First-principles data

SevenNet-0 (machine-learned potential) predicts that Pd2CuV (P4/mmm) (remark: doubtful: the cell and its end members may not have kept one structure) has a mixing energy relative to VCu3 and VPd3 in the P4/mmm structure of -34.51 meV/atom.